## alpha-tungsten, (111) surface, 5.5 Å film
PBE results
density of states within about 0.2 eV of the Fermi level: 0.800 states/eV per atom

## As2 Pd2 Sr1 (P4/nmm), (100) surface, 4.4 Å film
PBEsol results
density of states within about 0.2 eV of the Fermi level: 0.730 states/eV per atom

## Au1 Ni2 Ti1 Zn2 (P4mm), (110) surface, 8.4 Å film
revPBE results
density of states within about 0.2 eV of the Fermi level: 0.714 states/eV per atom
largest spin moment on one atom: 0.008 μB

## CoNiCuAl3 (Amm2), (010) surface, 6.1 Å film
PBEsol results
density of states within about 0.2 eV of the Fermi level: 0.484 states/eV per atom